When IrAs3O9 (C2/c) is calculated with DFT (r2SCAN), the TDDFT reflectance at 58.4 nm is 7.8 %, the TDDFT reflectance at 30.4 nm is 0.68 %, the attenuation length at a wavelength of 58.4 nm from time-dependent DFT is 8.8 nm and the attenuation length at a wavelength of 30.4 nm from time-dependent DFT is 20.0 nm.

When the calcium molybdenum oxide Ca3MoO6 (P2_1/c) is calculated with DFT (r2SCAN), the TDDFT reflectance at 58.4 nm is 5.3 %, the TDDFT reflectance at 30.4 nm is 2.82 %, the attenuation length at a wavelength of 58.4 nm from time-dependent DFT is 9.9 nm and the attenuation length at a wavelength of 30.4 nm from time-dependent DFT is 11.7 nm.

When the gadolinium neptunium telluride GdNpTe4 (P4mm) is calculated with DFT (r2SCAN), the TDDFT reflectance at 58.4 nm is 1.48 %, the TDDFT reflectance at 30.4 nm is 0.34 %, the attenuation length at a wavelength of 58.4 nm from time-dependent DFT is 37.1 nm and the attenuation length at a wavelength of 30.4 nm from time-dependent DFT is 27.2 nm.

We ran DFT (r2SCAN) on BaLaMgRuO6 (Pc) and found that its TDDFT reflectance at 58.4 nm is 14.1 %, its TDDFT reflectance at 30.4 nm is 1.41 %, its attenuation length at a wavelength of 58.4 nm from time-dependent DFT is 5.3 nm and its attenuation length at a wavelength of 30.4 nm from time-dependent DFT is 20.2 nm.

When ZrMoMn intermetallic (Cmcm) is calculated with DFT (r2SCAN), the TDDFT reflectance at 58.4 nm is 10.0 %, the TDDFT reflectance at 30.4 nm is 2.08 %, the attenuation length at a wavelength of 58.4 nm from time-dependent DFT is 12.5 nm and the attenuation length at a wavelength of 30.4 nm from time-dependent DFT is 9.0 nm.

When MAB phase manganese aluminum boride (Cmmm) is calculated with DFT (LDA), the TDDFT reflectance at 58.4 nm is 25.0 %, the TDDFT reflectance at 30.4 nm is 0.66 %, the attenuation length at a wavelength of 58.4 nm from time-dependent DFT is 9.3 nm and the attenuation length at a wavelength of 30.4 nm from time-dependent DFT is 30.0 nm.

When Al2Si2O7 (C2/m) is calculated with DFT (r2SCAN), the TDDFT reflectance at 58.4 nm is 19.5 %, the TDDFT reflectance at 30.4 nm is 1.1 %, the attenuation length at a wavelength of 58.4 nm from time-dependent DFT is 5.9 nm and the attenuation length at a wavelength of 30.4 nm from time-dependent DFT is 19.7 nm.

We ran DFT (r2SCAN) on CaAgZn intermetallic (Pnma) and found that its TDDFT reflectance at 58.4 nm is 0.90 %, its TDDFT reflectance at 30.4 nm is 1.05 %, its attenuation length at a wavelength of 58.4 nm from time-dependent DFT is 23.9 nm and its attenuation length at a wavelength of 30.4 nm from time-dependent DFT is 16.1 nm.

We ran DFT (r2SCAN) on gadolinium ditelluride (Immm) and found that its TDDFT reflectance at 58.4 nm is 1.58 %, its TDDFT reflectance at 30.4 nm is 0.26 %, its attenuation length at a wavelength of 58.4 nm from time-dependent DFT is 54.2 nm and its attenuation length at a wavelength of 30.4 nm from time-dependent DFT is 32.4 nm.

When vacancy-ordered double perovskite cesium hexachlorotungstate(IV) is calculated with DFT (LDA), the TDDFT reflectance at 58.4 nm is 13.4 %, the TDDFT reflectance at 30.4 nm is 0.29 %, the attenuation length at a wavelength of 58.4 nm from time-dependent DFT is 9.3 nm and the attenuation length at a wavelength of 30.4 nm from time-dependent DFT is 69.5 nm.

We ran DFT (r2SCAN) on Ru2MnAl intermetallic (Fm-3m) and found that its TDDFT reflectance at 58.4 nm is 15.1 %, its TDDFT reflectance at 30.4 nm is 0.73 %, its attenuation length at a wavelength of 58.4 nm from time-dependent DFT is 7.5 nm and its attenuation length at a wavelength of 30.4 nm from time-dependent DFT is 24.3 nm.

We ran DFT (r2SCAN) on grossular (Ca3Al2Si3O12) and found that its TDDFT reflectance at 58.4 nm is 13.3 %, its TDDFT reflectance at 30.4 nm is 2.38 %, its attenuation length at a wavelength of 58.4 nm from time-dependent DFT is 6.6 nm and its attenuation length at a wavelength of 30.4 nm from time-dependent DFT is 16.1 nm.